surface reaction Ir(CH$_2$CHCHCH$_2$)_ads → Ir(CH$_2$CHCCH$_2$)_ads + H_ads on single-crystal Ir(211); r2SCAN+rVV10//rev-vdW-DF2 (remark: this method puts whole depositions too far uphill); Δ$_r$E for separately adsorbed species 0.03 eV
surface decomposition of CH$_3$CH* to CH$_2$CH* + H* on the Al termination of θ-CuAl$_2$(001); RPBE//rev-vdW-DF2 (remark: not checked against measurements); Δ$_r$E for separately adsorbed species 0.29 eV
surface step SiH$_3$F(ads) → SiH$_3$(ads) + F(ads) on CsCl-structured RuSi(110) with mixed Ru/Si termination; rev-vdW-DF2 (remark: not checked against measurements); Δ$_r$E for separately adsorbed species 0.62 eV
reaction Mo((CH3)3CN)Cl* → MoCl* + (CH3)3CN* on Mo(110); RPBE//rev-vdW-DF2 (remark: this method puts whole depositions too far uphill); Δ$_r$E for separately adsorbed species -0.28 eV
H$_2$O* + I* -> HI* + OH* step on the Si-terminated tetragonal MoSi$_2$(112) slab; optB88-vdW//rev-vdW-DF2 (remark: not checked against measurements); Δ$_r$E for separately adsorbed species 0.30 eV
elementary step Si$_3$H$_8$* → SiH$_3$SiHSiH$_3$* + H* on NiSi(111) (Ni/Si termination, Si precoverage 2.6 nm⁻²), periodic surface cell of 1.16 square nanometres; optB88-vdW//rev-vdW-DF2 (remark: not checked against measurements); Δ$_r$E for separately adsorbed species -0.81 eV
GaN(0001), with three F for every four top Ga atoms, etch step *GaF2 + *N + HF(g) + H2O(g) → *GaF2-F + *N-H + H2O(g) (HF splitting its H-F bond over GaF2 and N, with H2O as the proton's relay), in-plane supercell area: 1.05 nm2; RPBE//r2SCAN+rVV10 (remark: not checked against measurements; other bonds change too; the polar slab has an unscreened field); reaction energy from the separated reactants to the separated products 0.04 eV
surface reaction CH$_3$C(C)CH$_3$_ads → CH$_3$C(C)CH$_2$_ads + H_ads on single-crystal Rh(111); rev-vdW-DF2 (remark: not checked against measurements); Δ$_r$E for separately adsorbed species 0.03 eV
bond-breaking step that turns adsorbed CH$_3$CH into adsorbed CH$_2$CH plus hydrogen adatom on Al/Ir-terminated IrAl(110); optB88-vdW//rev-vdW-DF2 (remark: not checked against measurements); Δ$_r$E for separately adsorbed species -0.38 eV
the reaction Al(C2H5)Cl* → AlCl* + C2H5* on Al-terminated Al3Ta(110); RPBE//rev-vdW-DF2 (remark: this method puts whole depositions too far uphill); Δ$_r$E for separately adsorbed species 0.56 eV
bare TiN(100) slab, reaction [C4H9S]* + W(CO)6 → [C4H9S]W(CO)5* + CO at a full inhibitor layer of butanethiol (bound by BuSH → C4H9S* + ½ H2; 5.6 per nm²), less one molecule per cell,, 1.78 nm² periodic slab model; optB88-vdW//r2SCAN+rVV10 (remark: not checked against measurements; other bonds change too; the reference layer relaxed to a lower form; the separated products may be too high); reaction energy from the separated reactants to the separated products 1.74 eV
the reaction TiCp2* → Ti(cyclo[CCHCHCHCH])(Cp)* + H* on Si-terminated C54-TiSi2(111); RPBE//rev-vdW-DF2 (remark: this method puts whole depositions too far uphill); Δ$_r$E for separately adsorbed species 0.01 eV
clean InAs(111)B-2×2, reaction H2S(g) → SH* + H* (dissociative adsorption) at two atoms of one trimer (bare As and bare As), 1.92 nm² cell; HSE06-D3(BJ)//r2SCAN+rVV10 (remark: not checked against measurements; other bonds change too); E$_{rxn}$ (product vs. separated reactants) 1.12 eV
methylated amorphous SiO2 (a model of SiOCH), with 2.8 Si-CH3 and 1.4 OH per nm², carrying the product of O-H* + Ru(EtCp)2 → O-Ru(EtCp)* + EtCpH, reaction Ru(EtCp)* + H2 → RuH* + EtCpH, 1.45 nm² periodic slab model; rev-vdW-DF2//r2SCAN+rVV10 (remark: not checked against measurements; one patch of a glass that a learned potential made; the precursor's own reaction is doubtful; the slab may have a lower form); reaction energy from the separated reactants to the adsorbed products 1.33 eV; reaction energy from the separated reactants to the separated products 3.48 eV; reaction energy including product desorption, relative to the separated reactants, with the surface annealed 3.35 eV; by-product desorption energy 2.14 eV
the reaction CH3CH(CH3)CH3* → CH3CH(CH2)CH3* + H* on Al/Sc-terminated Al3Sc(111); r2SCAN+rVV10//rev-vdW-DF2 (remark: not checked against measurements); Δ$_r$E for separately adsorbed species 0.09 eV
amorphous SiO$_2$ with one OH group per six Si atoms (Si$_{36}$O$_{75}$H$_6$ model), reaction Si-OH + HF → Si-F + H2O of one molecule with one Si-OH bond, one representative site: d(Si–O) = 1.61 Å, ∠Si–O–H = 127°, attacked Si neighbors 4 O, leaving O neighbors 1 H + 1 Si; r2SCAN+rVV10 (remark: this method missed its lab check on reaction energies; the glass is a bond-switching model); energy change on reaction (starting from the free gas and the empty glass, by-product lost to the gas phase, negative if energetically favoured) -0.28 eV